Calculated properties

crystal & system & theory & remark & net Mo atom uptake per ALD cycle at 200 °C [atoms/nm²] \\
\hline
MoOCl3/(CH3)2NNH2 thermal ALD process for Mo on Mo(110) & doses: 10 Pa for 2 s then 100 Pa for 10 s, with 5 s purges & a mean-field microkinetic model on rev-vdW-DF2 (worse than guessing on published processes) & this model missed its lab check; saturation is unsure, as dense layers rebuild the surface; no growth of Mo; that may be false, as this functional puts deposition too far uphill; not yet steady & 0.0053 \\